{"compound": "bixbyite In2O3", "space_group": "Ia-3", "system": "F_i-Mg_In complex, charge -1, spin 1/2, on the In site with 6 O at a mean 2.18 Å, about C1 symmetry, nucleus: In with 5 O at 2.12 to 2.20 Å and 1 F at 2.13 Å, 3.11 Å from the atom with the most spin", "method": "PBEsol on HSE06 geometries", "remark": "a lower, rearranged state exists", "CQ(¹¹⁵In) [MHz]": 223, "spin-up minus spin-down electron count in the atom's Voronoi cell [electrons]": -0.001}
{"compound": "aqueous [Bi(C10H12N2O8)(H2O)2]⁻", "system": "dodecahedral, singlet, ligand bound by 2 amine N and 4 carboxyl O; ligand, in any protonation state: ethylenediaminetetraacetate", "method": "ωB97M-V/SMD//B3LYP-D4 with no outer waters", "minimum WBI of the Bi–O bonds to the ligand's carboxyl donor atoms": 0.25, "max WBI(Bi–O_carboxyl)": 0.32, "WBI(Bi–N_amine)": 0.29, "Wiberg bond index (WBI) of the Bi–water bond": 0.12}
{"compound": "rutile GeO2", "system": "Vac_Ge-Sb_Ge complex, charge -2, spin 1/2, about C1 symmetry, nucleus: O with 2 Ge at 1.77 to 1.78 Å, 2.94 Å from the atom with the most spin", "method": "r2SCAN on HSE06 geometries", "remark": "the sign means little, as η is near 1", "¹⁷O quadrupole coupling constant [MHz]": -6.63}
{"compound": "MgO", "system": "Vac_O-Na_Mg complex, charge 0, spin 1/2, about C4v symmetry, nucleus: Na with 5 O at 2.21 to 2.22 Å, part of the defect, 4.27 Å from the atom with the most spin", "method": "PBEsol on HSE06 geometries", "remark": "the isotropic part lacks core polarization", "²³Na isotropic hyperfine coupling constant [MHz]": 44.2, "²³Na axial hyperfine parameter b (with A∥ = a + 2b) [MHz]": 6.29}
{"compound": "the aqueous cleavage of the Si-Si bond of SiH2(SiH3)-SiH3 (a cluster model of silicon) by water", "system": "6 further explicit waters, in pure water, direct path with no adduct", "method": "ωB97M-V/C-PCM//B3LYP-D4", "remark": "this method missed its lab check; the change with temperature is unreliable", "log10 of the pseudo-first-order Eyring rate constant per bond in s⁻¹ at 80 °C in pure water": -8.8, "log10 of the pseudo-first-order Eyring rate constant per bond in s⁻¹ at 160 °C in pure water": -6.2}
{"compound": "amorphous InGaZnO4 with 6.9 OH/nm²", "system": "reaction O-Zr(C5H5)(NMe2)2* + H2O → O-Zr(C5H5)(NMe2)(OH)* + HNMe2 (co-reactant's ligand exchange; following O-H* + ZrCp(NMe2)3 → O-Zr(C5H5)(NMe2)2* + HNMe2; the grafted Zr is bonded to two O of the surface), 1.16 nm² slab cell", "method": "transition-state theory on r2SCAN+rVV10", "remark": "this method missed its lab check on barriers; a higher saddle may lie on the way; a lower path may exist; one patch of a glass that a learned potential made; the products lie above the transition state; the saddle may be that of another motion", "log₁₀ of the first-order rate constant for reaction from the adsorbed state, in s⁻¹, at 400 °C": 7.3}
{"compound": "amorphous multicomponent oxide with In, Ga and Zn cations in a mole ratio of 2:1:3", "system": "O atom (neighbours Zn at 1.83 Å (which has 3 O), Zn at 1.96 Å (4 O), Zn at 2.02 Å (4 O), In at 2.40 Å (6 O); 2.82 Å from the defect) at an O vacancy (charge +2; the missing O was bonded to 1 Ga and 3 Zn; nearest metals Zn at 2.2 Å, Ga at 2.2 Å, Zn at 2.2 Å, Zn at 2.6 Å and Ga at 3.2 Å)", "method": "LAK ΔSCF on r2SCAN geometries", "remark": "not checked against measurements; a learned potential made the glass; includes a lasting rearrangement of the glass; without the cell's charged background, about 0.2 eV higher per unit of positive charge", "O 1s BE shift vs. mean O BE of the defect-free film [eV]": 0.66}
{"compound": "H_i near the HfO2/GaN(0001) interface", "system": "at 4.6 Å from interface 2 into amorphous HfO2 (GaN (000-1), N face, against HfO2), q = +1: bonded to 1 O, q = -1: bonded to 3 Hf, EF at the VBM of GaN, relative to the isolated H2 molecule", "method": "DFT-r2SCAN", "remark": "one site in one model; the H stays a proton, with its electrons on the stack's own atoms; not converged with the cell's size; not checked against measurements", "ΔEf, charge state 0 [eV]": 1.23}
{"compound": "AlN", "system": "N_i-Ga_Al complex, charge +1, spin 1, about Cs symmetry, nucleus: N with 4 Al at 1.84 to 1.91 Å, 3.63 Å from the atom with the most spin, mean of 2 alike", "method": "r2SCAN on HSE06 geometries", "remark": "in a test radical the isotropic part was over 25% off the all-electron value", "isotropic part of the nitrogen-14 hyperfine tensor [MHz]": 3.35, "nitrogen-14 anisotropic hyperfine parameter (A∥ − a)/2 [MHz]": 0.90}
{"compound": "reaction of HfI4 with PH3 to form Hf(PH2)I3 and HI in the gas phase", "method": "ωB97M-V//ωB97X-D3(BJ)", "remark": "this method missed its lab check on activation energies", "Δ‡H at 298 K (singlet PES, referenced to separated reactants) [kJ mol⁻¹]": 141.3}
{"compound": "V_In near the interface of Al2O3 with cation-terminated In0.5Ga0.5As(001)", "system": "within the In0.5Ga0.5As layer, 0.3 Å from its lower (001) face (cation-terminated) adjoining Al2O3 at interface 2, first shell 2 As + 3 O", "method": "DFT-HSE06", "remark": "one site in one model; this method missed its lab check", "isotropic hyperfine coupling constant A_iso of the 75As nucleus with the most spin density, charge state 0 [MHz]": 179.3}
{"compound": "amorphous W2C with one added Nb atom", "system": "largest-void insertion with ionic relaxation, mean of the per-site values", "method": "DFT-r2SCAN", "remark": "not checked against measurements; a learned potential made the glass; an estimate, as the glass settled further at some sites", "formation energy in the Nb-rich limit (bulk Nb reference) [eV]": 0.14}
{"compound": "F-for-O substitution in amorphous In-Zn oxide with 1 In to every 2 Zn", "system": "averaged over sites", "method": "HSE06 (relaxed in HSE06)", "remark": "a learned potential made the glass; not checked against measurements; a lower hop is often missed; one hop doesn't show how mobile it is", "lowest F hopping barrier, q = +1 [eV]": 1.18}
{"compound": "amorphous multicomponent oxide with In, Ga and Zn cations in a mole ratio of 3:1:1", "system": "O atom (bonded to 2 In and 1 Ga; 3.50 Å from the defect) at interstitial H (charge -1; as a hydroxyl; nearest metals Ga at 2.4 Å, Ga at 2.4 Å, In at 3.0 Å, In at 3.0 Å and Zn at 3.3 Å)", "method": "HSE06 on r2SCAN geometries", "remark": "such values missed their lab check; a learned potential made the glass; metals trap two of the electrons, and in HSE06 such forms are almost never as stable as charge +1; includes a lasting rearrangement of the glass", "oxygen-17 quadrupolar coupling C_Q [MHz]": 5.74}
{"compound": "adsorbate-free Co (0001) facet", "system": "Si atom (in BrSi; bonded to Br, and to 4 Co of the surface) of reacted SiBr4 (split into BrSi (on Co) and 3 × Br (on Co)), surface coverage 1.19 nm⁻²", "method": "PBEsol ΔSCF on r2SCAN+rVV10 geometries", "remark": "not checked against measurements; other products may be lower", "Si 2p3/2 BE shift from Si with 4 bonded Br neighbors in SiBr4 vapor (WF of the adsorbate-free surface added) [eV]": -4.61}
{"compound": "bare Cu(110)", "system": "ordered monolayer of the amine C18H39N (R-NH2 → RNH2*, R = octadecyl), 3.72 molecules per nm², 1 per cell", "method": "BEEF-vdW on rev-vdW-DF2 geometries", "remark": "not checked against measurements", "Φ_bare [eV]": 4.66}